{"formula": "ScMgIr4Ga2", "sg": "P4/mmm", "case": "193Ir Mössbauer spectrum", "xc": "DFT-r2SCAN", "quadrupole splitting (Ir) [mm/s]": -0.21}
{"formula": "AuAg3La", "sg": "P2_1/m, No. 11", "case": "Mössbauer signal from 197Au nuclei", "xc": "DFT-r2SCAN", "quadrupole splitting (Au) [mm/s]": -1.88, "field gradient Vzz (Au) [×10²¹ V/m²]": -17.7, "field gradient's asymmetry (Au)": 0.02}
{"formula": "La2IrSn3", "sg": "Cm", "case": "193Ir Mössbauer spectrum", "xc": "DFT-r2SCAN", "quadrupole splitting (Ir) [mm/s]": 1.96, "field gradient Vzz (Ir) [×10²¹ V/m²]": 11.1, "field gradient's asymmetry (Ir)": 0.97}
{"formula": "Zn4AuCu", "sg": "C2/m, No. 12", "case": "Mössbauer signal from 197Au nuclei", "xc": "DFT-r2SCAN", "quadrupole splitting (Au) [mm/s]": 1.77, "field gradient Vzz (Au) [×10²¹ V/m²]": 16.5, "field gradient's asymmetry (Au)": 0.28}
{"formula": "Al2Au2AgY", "sg": "P-3m1, No. 164", "case": "Mössbauer signal from 197Au nuclei", "xc": "DFT-r2SCAN", "quadrupole splitting (Au) [mm/s]": 1.15, "field gradient Vzz (Au) [×10²¹ V/m²]": 10.8, "field gradient's asymmetry (Au)": 0.00}
{"formula": "Zr4AuGaN2", "sg": "P-6m2", "case": "197Au Mössbauer spectrum", "xc": "DFT-r2SCAN", "quadrupole splitting (Au) [mm/s]": -5.47, "field gradient Vzz (Au) [×10²¹ V/m²]": -51.5, "field gradient's asymmetry (Au)": 0.00}
{"formula": "Gd2IrAl4Ge2", "sg": "I4/mmm", "case": "193Ir Mössbauer spectrum", "xc": "DFT-r2SCAN", "quadrupole splitting (Ir) [mm/s]": 1.80, "field gradient Vzz (Ir) [×10²¹ V/m²]": 11.7, "field gradient's asymmetry (Ir)": 0.02}
{"formula": "Ir2Hf2Y", "sg": "I4/mmm, No. 139", "case": "Mössbauer signal from 193Ir nuclei", "xc": "DFT-r2SCAN", "quadrupole splitting (Ir) [mm/s]": -2.27, "field gradient Vzz (Ir) [×10²¹ V/m²]": -14.7, "field gradient's asymmetry (Ir)": 0.00}